Simulation summary

crystal, system, method, remark, core-level Hf 4f7/2 binding-energy shift (relative to the substrate's own line) [eV], initial-state part of the Hf 4f7/2 shift (relative to the substrate's own line) [eV], final-state (screening) part of the Hf 4f7/2 shift (relative to the substrate's own line) [eV]
bare monoclinic-phase HfO2 (001) substrate, "surface Hf atom (bonded to 6 O; 0.9 Å below the adsorbate-free surface's top heavy atom) beside reacted SiHMe3 (split into C3H9Si (on Hf and O) and H (on Hf)), adsorbed at an areal density of 0.95/nm²", r2SCAN ΔSCF on r2SCAN+rVV10 geometries, "its lab check passed, but had no case like this; the surface is metastable, as it has a lower form; other products may be lower; less sure for a transition metal in a compound", -0.05, -0.18, 0.13